DFT results

* amorphous Ta2O5 with 4.7 OH per nm², Zr atom (in C7H12NOZr; bonded to O, N and 5 C, and to O of the surface) of the adsorbed product of the step O-Zr(C5H5)(NMe2)2* + H2O → O-Zr(C5H5)(NMe2)(OH)* + HNMe2 (earlier: ZrCp(NMe2)3 binds at O-H and loses NMe2 as HNMe2), coverage 0.79 per nm²: PBEsol ΔSCF on r²SCAN+rVV10 geometries (remark: not checked against measurements; one small patch, and a learned potential made the glass; the surface is metastable, as it has a lower form; the product may have lower forms; less sure for a transition metal in a compound) ΔBE Zr 3d5/2 vs. isolated ZrCp(NMe2)3 molecule (Zr bonded to 3 N and 5 C) 0.37 eV
* pre-reaction complex for the gas-phase abstraction reaction Al(CH3)2Cl + GeH3 → Al(CH3)2 + GeH3Cl, spin multiplicity 2: r²SCAN-D4//ωB97X-D3(BJ) (remark: not checked against measurements) ΔH_298 with respect to the isolated reactants -35.1 kJ/mol
* adsorbate-free Pt (111) facet, surface Pt atom (bonded to H and 9 Pt; 0.2 Å above the adsorbate-free surface's top heavy atom) beside reacted HBr (split into Br (on Pt) and H (on Pt)), surface coverage 0.94 nm⁻²: RPBE ΔSCF on r²SCAN+rVV10 geometries (remark: other products may be lower) Pt 4f7/2 core-level binding energy (CLBE, Fermi-level reference, aligned to one measured peak) 71.58 eV, Pt 4f7/2 core-level shift with respect to the substrate line 0.51 eV
* argutite (GeO2), pair made of nitrogen replacing oxygen and arsenic replacing germanium, charge +1, spin 1/2, about Cs symmetry, nucleus: O with 3 Ge at 1.87 to 1.92 Å, 2.68 Å from the atom with the most spin, mean of 2 alike: PBEsol on HSE06 geometries isotropic ¹⁷O HFCC -1.07 MHz, ¹⁷O dipolar hyperfine coupling T (A∥ = a_iso + 2T) -4.23 MHz, nuclear quadrupole coupling constant of ¹⁷O 7.34 MHz, local spin population from Voronoi analysis 0.022 electrons
* a stack of α-In2Se3 (fourfold side down), α-In2Se3 (fourfold side up) and α-In2Se3 (fourfold side down) (bottom to top) in AbBcA CaBbC AbBcA stacking, sites lettered from the bottom, anions in capitals: rev-vdW-DF2 (remark: not checked against measurements; sensitive to the choice of valence shells) interlayer binding energy Eb per interface 16.32 meV Å⁻²
* HCl-mediated W–O bond scission in the WO3 model cluster WO2(OH)-OWO2OH in water, 3 extra explicit H2O, [preassociated etchant] = 1 M, via initial coordination of the entering group to the metal: ωB97M-V/C-PCM//B3LYP-D4 (remark: this method missed its lab check; includes the metal's uptake of water; the metal may hold too few waters; forms with a further bridge, which can be much lower, were left out) Gibbs free energy of the reactant complex relative to the separated reactants at 25 °C -55.1 kJ/mol, intermediate free energy referenced to the free reactants (bond not yet broken, entering group other than water bonded to the metal, 25 °C) -93.3 kJ/mol, Gibbs free energy change ΔG on going from the separated reactants to the second TS (W–O scission) at 25 °C -42.6 kJ/mol, Gibbs free energy change from the separated reactants to the product complex at 25 °C -60.4 kJ/mol
* a free-standing (101) film of 6 cation layers cut from tetragonal (P42/nmc) ZrO2, indexed on a 3.6 × 3.6 × 5.2 Å cell, 1×2 cell, bare, doped with 2 La for Zr and 1 O vacancy per 91 Å² cell, dopants in the outermost cation layer: PBEsol on r²SCAN+rVV10 geometries (remark: not checked against measurements) E_sol (from h-La2O3, releasing m-ZrO2) -1.341 eV per La, change in the vacuum level difference across the slab relative to the undoped slab (surface closer to the dopants minus surface farther away) -0.64 eV
* amorphous In-Ga-Zn-O (In:Ga:Zn = 3:2:1), O atom (of a hydroxyl; neighbours Zn at 2.03 Å (which has 4 O), In at 2.23 Å (5 O), In at 2.24 Å (6 O); H at 0.969 Å; 0.97 Å from the defect) at interstitial H (charge +1; as a hydroxyl; nearest metals Zn at 2.3 Å, In at 2.4 Å, In at 2.6 Å, In at 2.7 Å and In at 3.5 Å): r²SCAN with half a core hole (remark: such values missed their lab check; a learned potential made the glass) ΔE_onset (O K-edge XAS, relative to the same atom without the defect) 2.38 eV, O K-edge XAS spectral centroid relative to that of the same atom in the absence of the defect 1.32 eV
* amorphous SiO2 with 4.1 OH per nm², band of the antisymmetric C-H stretch of CH3 bonded to C (mixed with the antisymmetric C-H stretch of CH3 bonded to N; 3 modes per cell) at the reacting site before the step (O)2Hf(NEtMe)2* + H2O → (O)2Hf(NEtMe)(OH)* + HNEtMe (earlier: Hf(NEtMe)4 binds at O-H and loses NEtMe as HNEtMe, then the grafted group loses NEtMe as HNEtMe to another O-H), 1.5 nm² cell: rev-vdW-DF2 (remark: not checked against measurements; one small patch, and a learned potential made the glass) out-of-plane IR intensity per cell 6.7 km/mol
* Cu_Ga with added H near the a-HfO2/a-InGaZnO4 interface, 3.1 Å deep in a-InGaZnO4, measured from interface 1: r2SCAN (remark: one site in one model; not checked against measurements) dissociation energy for release of a free H atom, defect charge q = 0 in both initial and final states 4.36 eV, H binding energy with EF at the valence band edge of a-InGaZnO4 (free-atom reference, positive = bound) 4.96 eV, H binding energy with EF at midgap of a-InGaZnO4 (free-atom reference, positive = bound) 4.36 eV, H binding energy with EF at the conduction band edge of a-InGaZnO4 (free-atom reference, positive = bound) 3.95 eV
* 2H-AlN, pair made of zirconium replacing aluminum and germanium replacing aluminum, charge-state-specific ground-state geometry: DD-r²SCAN (remark: not checked against measurements) lowest principal value of the force dipole tensor at defect charge q = 0 (positive when it dilates the crystal) 12.0 eV, intermediate eigenvalue of the elastic dipole tensor in charge state 0 (positive for lattice expansion) 20.7 eV, highest principal component of the elastic dipole tensor, P_max (charge state 0, positive for expansion of the host) 28.6 eV
* hydroxylated bixbyite In2O3(111) surface with 3.4 bridging OH/nm², band of the symmetric Hf-Cl stretch of Cl bonded to Hf (mixed with the antisymmetric In-O stretch of OH bonded to three In; one mode per cell) at the reacting site after the step O-H* + HfCl4 → O-HfCl3* + HCl, simulation cell of 1.8 nm²: PBEsol (remark: such values missed their lab check in r2SCAN+rVV10; the product may have lower forms; less sure, as it couples to atoms that were held) harmonic vibrational frequency 325 1/cm